When the 197Au Mössbauer resonance in tetragonal Ba2PdAu in P4/mmm is calculated with r²SCAN, the Au quadrupole splitting is 0.43 mm/s, the principal EFG component Vzz at the Au site is 4.06 ×10²¹ V/m² and the asymmetry parameter η of the Au EFG tensor is 0.00.

When the 197Au Mössbauer resonance in orthorhombic LaAuGa2Al in Imm2 is calculated with r²SCAN, the Au quadrupole splitting is -0.30 mm/s, the principal EFG component Vzz at the Au site is -2.84 ×10²¹ V/m² and the asymmetry parameter η of the Au EFG tensor is 0.05.